Calculated properties

| Compound | Symmetry | System | Theory | Remark | Result |
|---|---|---|---|---|---|
| Ni2Al3 | P-3m1 | V migration by the vacancy mechanism, on Ni's site, paired with a vacancy of Ni, rich limits set by the pure elements or spontaneous vacancies, ignoring other compounds | optB86b-vdW on r2SCAN geometries | the same calculation in r2SCAN missed its lab check; an upper bound; diffusion in real samples may be far faster | activation energy of diffusion with equilibrium vacancies (Ni-rich) 3.56 eV; activation energy of diffusion with equilibrium vacancies (Al-rich) 2.01 eV |
| RuAl | Pm-3m | Rh migration by the vacancy mechanism, on Al's site, paired with a vacancy of Al, rich limits set by the pure elements or spontaneous vacancies, ignoring other compounds | DFT (r2SCAN) | this method missed its lab check; a lower, disordered structure isn't counted; an upper bound; the vacancy wasn't relaxed in its final electronic state; diffusion in real samples may be far faster | activation energy of diffusion with equilibrium vacancies (Ru-rich) 5.32 eV; activation energy of diffusion with equilibrium vacancies (Al-rich) 6.74 eV |
| Mo2C | Pbcn | Pd migration by the vacancy mechanism, on Mo's site, paired with a vacancy of Mo, axes a < c < b, rich limits set by the pure elements or spontaneous vacancies, ignoring other compounds | PBEsol on r2SCAN geometries | the same calculation in r2SCAN missed its lab check; diffusion in real samples may be far faster | activation energy of diffusion with equilibrium vacancies (Mo-rich) 5.45 eV; activation energy of diffusion with equilibrium vacancies (C-rich) 5.14 eV |
| nickel disilicide | Fm-3m | vacancy-assisted Sc migration, initial Sc substitution on the Ni sublattice with an Ni vacancy, most stable pair places Sc on a Si site, chemical-potential bounds set by the pure elements or zero vacancy formation energy, no other compounds considered | optB86b-vdW on r2SCAN geometries | the same calculation in r2SCAN missed its lab check; an upper bound; diffusion in real samples may be far faster | activation energy of diffusion with equilibrium vacancies (Ni-rich) 3.48 eV; activation energy of diffusion with equilibrium vacancies (Si-rich) 2.50 eV |
| Ru2Al3 | I4/mmm | vacancy-assisted Sn migration, Al-substitutional, in a pair with V_Al, rich limits at Δμi = 0 or zero vacancy formation energy, whichever is reached first, without other compounds | DFT (r2SCAN) | this method missed its lab check; an upper bound; diffusion in real samples may be far faster | activation energy of diffusion with equilibrium vacancies (Ru-rich) 3.22 eV; activation energy of diffusion with equilibrium vacancies (Al-rich) 4.49 eV |
| ruthenium monosilicide | Pm-3m | vacancy-assisted Sc migration, Si-substitutional, in a pair with V_Si, rich limits at Δμi = 0 or zero vacancy formation energy, whichever is reached first, without other compounds | optB86b-vdW on r2SCAN geometries | the same calculation in r2SCAN missed its lab check; diffusion in real samples may be far faster | activation energy of diffusion with equilibrium vacancies (Ru-rich) 3.19 eV; activation energy of diffusion with equilibrium vacancies (Si-rich) 3.79 eV |
| RuTi | Pm-3m | vacancy-assisted Si migration, Ti-substitutional, in a pair with V_Ti, rich limits at Δμi = 0 or zero vacancy formation energy, whichever is reached first, without other compounds | DFT (r2SCAN) | this method missed its lab check; an upper bound; diffusion in real samples may be far faster | activation energy of diffusion with equilibrium vacancies (Ru-rich) 4.89 eV; activation energy of diffusion with equilibrium vacancies (Ti-rich) 6.59 eV |
| molybdenum phosphide | P-6m2 | vacancy-assisted Li migration, Mo-substitutional, in a pair with V_Mo, rich limits at Δμi = 0 or zero vacancy formation energy, whichever is reached first, without other compounds | DFT (r2SCAN) | this method missed its lab check; a structure wasn't relaxed in its final electronic state; a saddle isn't fully relaxed; diffusion in real samples may be far faster | activation energy of diffusion with equilibrium vacancies (Mo-rich) 6.03 eV; activation energy of diffusion with equilibrium vacancies (P-rich) 4.61 eV |
| ruthenium | P63/mmc | vacancy-assisted Ir migration, replacing ruthenium, with a ruthenium-site vacancy as its partner | RPBE on r2SCAN geometries | the same calculation in r2SCAN missed its lab check on differences between solutes | activation energy of diffusion with equilibrium vacancies 4.91 eV; activation energy of diffusion at a fixed vacancy concentration 2.26 eV |
| titanium diboride | P6/mmm | vacancy-assisted Re migration, Ti-substitutional, in a pair with V_Ti, rich limits at Δμi = 0 or zero vacancy formation energy, whichever is reached first, without other compounds | RPBE on r2SCAN geometries | the same calculation in r2SCAN missed its lab check; may not be converged with the cell's size; diffusion in real samples may be far faster | activation energy of diffusion with equilibrium vacancies (Ti-rich) 10.88 eV; activation energy of diffusion with equilibrium vacancies (B-rich) 7.78 eV |
| Al | Fm-3m | Ir migration by the vacancy mechanism, on Al's site, paired with a vacancy of Al | optB86b-vdW on r2SCAN geometries | the same calculation in r2SCAN missed its lab check on differences between solutes | activation energy of diffusion with equilibrium vacancies 1.94 eV; activation energy of diffusion at a fixed vacancy concentration 1.42 eV |
| TiAlN2 | I41/amd | vacancy-assisted Fe migration, alloy with ordered site occupancy, diffusing atom at a N lattice site, forming a pair with a missing N atom | DFT (r2SCAN) | this method missed its lab check; a lower path may be missing; diffusion in real samples may be far faster | activation energy of diffusion with equilibrium vacancies (against N2) 6.45 eV |